1. Ca4SiO6 in R-3c, (10-10) surface: r2SCAN E$_{surf}$ 1.07 J/m²